First-principles data

monoclinic hafnium oxide (No. 14), ruthenium atom occupying a hafnium lattice site, net spin 1 μB at charge -3 and 0 μB at charge -4, in a metastable form at charge -3 by DD-r2SCAN (remark: one charge is never the lowest (negative U); a lower electronic state was found; the host also self-traps holes; such values missed their lab check) -> vertical emission energy if radiative (hole capture at charge -4) 3.57 eV
monoclinic zirconia, osmium atom occupying a zirconium lattice site, net spin 2 μB at charge 0 and 1 μB at charge -1 by DD-r2SCAN (remark: such values missed their lab check) -> vertical emission energy if radiative (electron capture at charge 0) 1.20 eV, vertical photoionization energy (electron release from charge -1) 2.96 eV
monoclinic gallium oxide, arsenic atom occupying an oxygen lattice site, on the O site with 3 Ga neighbours at a mean 1.91 Å, net spin 0 μB at charge +1 and 1 μB at charge 0, in a metastable form at charge +1 by HISS (remark: a lower electronic state was found; one charge is never the lowest (negative U); the host also self-traps holes; such values missed their lab check) -> vertical emission energy if radiative (hole capture at charge 0) 1.60 eV
4H-silicon carbide, technetium atom occupying a silicon lattice site, on the quasi-cubic site of Si, net spin 2 μB at charge +1 and 1 μB at charge 0 by HSE (remark: such energies were too low in their lab check) -> vertical emission energy if radiative (electron capture at charge +1) 1.27 eV, vertical photoionization energy (electron release from charge 0) 1.78 eV, vertical emission energy if radiative (hole capture at charge 0) 1.36 eV, vertical photoionization energy (hole release from charge +1) 1.87 eV
wurtzite aluminum nitride (No. 186), germanium atom occupying a nitrogen lattice site, net spin 3 μB at charge +2 and 2 μB at charge +1 by HISS (remark: such values missed their lab check) -> vertical emission energy if radiative (electron capture at charge +2) 3.62 eV, vertical photoionization energy (electron release from charge +1) 5.23 eV, vertical emission energy if radiative (hole capture at charge +1) 1.39 eV, vertical photoionization energy (hole release from charge +2) 3.00 eV
diamond cubic silicon (No. 227), fluorine–gold complex (F_i–Au_Si), net spin 1 μB at charge +1 and 2 μB at charge 0 by r²SCAN (remark: it has rearranged away from the named sites; the spin is unsure; such energies were too low in their lab check) -> vertical emission energy if radiative (electron capture at charge +1) 0.50 eV, vertical photoionization energy (electron release from charge 0) 0.63 eV, vertical emission energy if radiative (hole capture at charge 0) 0.14 eV, vertical photoionization energy (hole release from charge +1) 0.28 eV
α-gallium nitride, gold atom occupying a gallium lattice site, net spin 3 μB at charge +1 and 2 μB at charge 0 by HSE (remark: such energies were too low in their lab check) -> vertical emission energy if radiative (electron capture at charge +1) 1.96 eV, vertical photoionization energy (electron release from charge 0) 2.83 eV, vertical emission energy if radiative (hole capture at charge 0) 0.38 eV, vertical photoionization energy (hole release from charge +1) 1.25 eV
MgO (magnesium oxide) (No. 225), phosphorus atom occupying an oxygen lattice site, net spin 1 μB at charge +4 and 0 μB at charge +3 by HSE (remark: it has rearranged away from the named sites; one charge is never the lowest (negative U); an unsure charge correction; such energies were too low in their lab check) -> vertical emission energy if radiative (electron capture at charge +4) 4.00 eV, vertical photoionization energy (electron release from charge +3) 6.52 eV, vertical photoionization energy (hole release from charge +4) 2.54 eV
alpha-quartz SiO2 (P3221), Mg on Si's site, net spin 1 μB at charge -1 and 0 μB at charge -2 by HISS (remark: such values missed their lab check) -> vertical emission energy if radiative (electron capture at charge -1) 3.59 eV, vertical photoionization energy (electron release from charge -2) 6.59 eV, vertical emission energy if radiative (hole capture at charge -2) 2.38 eV, vertical photoionization energy (hole release from charge -1) 5.38 eV
β-Si3N4 (P63/m), Sb on Si's site, net spin 1 μB at charge 0 and 0 μB at charge -1, in a metastable form at charge -1 by HSE (remark: one charge is never the lowest (negative U); such energies were too low in their lab check) -> vertical emission energy if radiative (electron capture at charge 0) 1.01 eV, vertical photoionization energy (electron release from charge -1) 3.29 eV, vertical emission energy if radiative (hole capture at charge -1) 2.47 eV, vertical photoionization energy (hole release from charge 0) 4.76 eV
InGaZnO4 (IGZO) (No. 10), vacancy–vacancy complex (V_O–V_In), with its cations ordered, on the In site with 6 O neighbours at a mean 2.19 Å and the O site with 3 In + 1 Zn neighbours at a mean 2.12 Å, net spin 1 μB at charge 0 and 0 μB at charge -1 by r²SCAN (remark: such energies were too low in their lab check) -> vertical emission energy if radiative (electron capture at charge 0) 0.88 eV, vertical photoionization energy (hole release from charge 0) 0.91 eV
germanium-I, substitutional copper, net spin 2 μB at charge -1 and 1 μB at charge -2 by HSE (remark: the spin is unsure; such energies were too low in their lab check) -> vertical emission energy if radiative (electron capture at charge -1) 0.37 eV, vertical photoionization energy (electron release from charge -2) 0.48 eV, vertical emission energy if radiative (hole capture at charge -2) 0.31 eV, vertical photoionization energy (hole release from charge -1) 0.42 eV